Formula	Space group	System	Method	Remark	Result
rhombohedral perovskite lanthanum aluminium oxide	-	-4.5% biaxial strain in the (0001) plane, other dimensions held	r2SCAN	-	total energy per atom referenced to zero strain 77.76 meV per atom; mean in-plane stress (negative in compression) -28.70 GPa
TaAu	P4/nmm, #129	+2.4% uniaxial strain along [100], other dimensions held	EAM (force field)	-	lowest Γ-point phonon frequency excluding acoustic modes (imaginary reported as negative) 40.98 cm-1
NaBaAgPbSe4	I-4, #82	-	SevenNet-0 (machine-learned potential)	-	elastic constant C44 8.67 GPa; VRH Poisson's ratio 0.341; polycrystalline longitudinal elastic wave velocity v_l 2.809 km s⁻¹; polycrystalline transverse sound velocity 1.379 km s⁻¹; θ_D from the mean sound velocity 147.2 K
CuAg	P-3m1, #164	-	r2SCAN	doubtful	Fermi-surface average of v_F 12.15 10⁵ m/s
Cd3HgZn2Te6	P3m1, #156	at 1 GPa	PBEsol	without LO-TO splitting	ω_max(Γ) 192 cm-1
Ga2Al2P3Sb	R3m, #160	-	optB88-vdW	doubtful: the gap is so narrow that the bands may be crossed or inverted	computed energy band gap 0.04 eV
RuCo2Al3	P4/mmm, #123	-	LAK	-	enthalpy of formation -0.53 eV per atom
Al3PAs2	I-4m2, #119	+2% biaxial strain in the (001) plane	M05-2X	-	computed E_g (direct) 4.398 eV